La3Ir2C2Sb [Pmmm, orthorhombic]
functional: r2SCAN+rVV10
formation energy per atom: -0.70 eV/atom

Lu2HfSe4 [Cmmm]
functional: r2SCAN+rVV10, from the optical spectrum
ħω_p (Drude): 4.17 eV